{"formula": "Tl2SiS3", "sg": "#2", "xc": "r²SCAN+rVV10", "E_form [eV per atom]": -0.69}
{"formula": "Y2Ni2In", "sg": "#127", "xc": "DFT-r2SCAN", "E_form [eV per atom]": -0.50}
{"formula": "Pd2Sb3Te", "sg": "#164", "xc": "r²SCAN+rVV10", "E_form [eV per atom]": -0.26}
{"formula": "La2Ru2Sn", "sg": "#15", "xc": "DFT-r2SCAN", "E_form [eV per atom]": -0.48}
{"formula": "ordered W0.875Mo0.125", "sg": "#166", "xc": "DFT-PBEsol", "E_form [eV per atom]": 0.00}
{"formula": "FeRu", "sg": "Pmma", "case": "no spin", "xc": "DFT-r2SCAN", "E_form [eV per atom]": 0.36}
{"formula": "Pr3BiO4Br4", "sg": "Pmm2", "xc": "DFT-r2SCAN", "E_form [eV per atom]": -2.69}
{"formula": "Ca4Mg3Al5", "sg": "P63/mmc", "xc": "r²SCAN+rVV10", "E_form [eV per atom]": -0.26}
{"formula": "TiSn2O6", "sg": "#113", "xc": "r²SCAN+rVV10", "E_form [eV per atom]": -2.40}
{"formula": "Ag8Al7WO16", "sg": "#164", "xc": "r²SCANh", "E_form [eV per atom]": -2.00}
{"formula": "CaFeO3", "sg": "Pnma", "xc": "DFT-r2SCAN", "E_form [eV per atom]": -2.27}
{"formula": "Zr3Ir2In3", "sg": "#189", "xc": "DFT-r2SCAN", "E_form [eV per atom]": -0.73}
{"formula": "PdGa7Rh8F48", "sg": "#148", "xc": "DFT-r2SCAN", "E_form [eV per atom]": -2.24}
{"formula": "Ag8Al8PoS15", "sg": "#5", "xc": "DFT-r2SCAN", "E_form [eV per atom]": -0.86}
{"formula": "AcTe", "sg": "Fm-3m", "xc": "r²SCAN+rVV10", "E_form [eV per atom]": -1.76}
{"formula": "FeGa8Si7O28", "sg": "P1", "xc": "PBE0", "E_form [eV per atom]": -2.32}
{"formula": "Ca4Sn2O", "sg": "#141", "xc": "r²SCAN+rVV10", "E_form [eV per atom]": -1.40}
{"formula": "half-Heusler TiNiSn", "sg": "#216", "xc": "r²SCAN+rVV10", "E_form [eV per atom]": -0.60}
{"formula": "Sm2B4O9", "sg": "#2", "xc": "DFT-r2SCAN", "E_form [eV per atom]": -3.09}
{"formula": "PbUF6", "sg": "#225", "xc": "r²SCAN+rVV10", "E_form [eV per atom]": -3.36}
{"formula": "FeNbO4", "sg": "#12", "xc": "DFT-r2SCAN", "E_form [eV per atom]": -2.39}
{"formula": "Li24NiNb7O28", "sg": "#1", "xc": "DFT-r2SCAN", "E_form [eV per atom]": -2.40}
{"formula": "Hg5Se", "sg": "#12", "xc": "r²SCAN+rVV10", "E_form [eV per atom]": -0.04}
{"formula": "pseudowollastonite-type YSiO2N", "sg": "#15", "xc": "DFT-r2SCAN", "E_form [eV per atom]": -2.88}